Simulation summary

## 2H-aluminum nitride, K on the Al site, charge -1, spin 1/2, about Cs symmetry, nucleus: Al with 4 N at 1.86 to 1.89 Å, 1.88 Å from the atom with the most spin, mean of 2 alike
r2SCAN on HSE06 geometries results
aluminum-27 nuclear quadrupole coupling eQV_zz/h: -4.56 MHz
local spin population from Voronoi analysis: -0.005 electrons